Simulation summary

| Formula | Space group | Case | Functional | Remark | Result |
|---|---|---|---|---|---|
| SrTiO3 (amorphous) | - | reaction Ti-O + HCl → Ti-Cl + H-O of one molecule with one Ti-O bond, one low-TS site: 1.79 Å Ti–O bond, target Ti with 5 O nearest neighbours, departing O with 2 Ti and 1 Sr nearest neighbours at angles of 106° and 157° to the bond, after reaction (product) | r2SCAN+rVV10 | a learned potential made the glass; other bonds change too; the molecule falls apart with no barrier; the attacked bond doesn't fully break | q_Bader(attacked Ti) 2.23 e; Bader effective charge of the departing O atom -1.31 e; net atomic charge of the molecule's Cl from Bader analysis -0.74 e; net atomic charge of the transferred H from Bader analysis 0.63 e |
| monoclinic hafnia | P21/c | complex of a substitutional W impurity at the Hf site and the H interstitial, charge 0, spin 1/2, about C1 symmetry, nucleus: Hf with 7 O at 2.04 to 2.25 Å, 3.31 Å from the atom with the most spin | r2SCAN on HSE06 geometries | - | Voronoi atomic spin population ρ 0.001 electrons |
| bare Si0.25Ge0.75(001)-2×1 | - | band of the bend of SiH bonded to two Cl and Si (the higher in wavenumber of 2 such; one mode per cell) at the reacting site after the step SiH2Cl2(g) → SiHCl2* + H* (at the two atoms of one dimer (bare Si and bare Si)), computational cell 2.5 nm² in area | GGA-PBEsol | not checked against measurements; the product may have lower forms | IR band intensity per simulation cell (electric field along the surface normal) 0.2 km/mol |
| rhodium silicide (RhSi) | Pnma | tantalum impurity atoms dissolved, chemical potentials bounded by the elemental phases or spontaneous vacancy formation, competing compounds not considered | PBEsol on r2SCAN geometries | not checked against measurements | activation energy for interstitial diffusion at equilibrium under Rh-rich conditions, referenced to the most stable site 4.65 eV; activation energy for interstitial diffusion at equilibrium under Si-rich conditions, referenced to the most stable site 5.03 eV |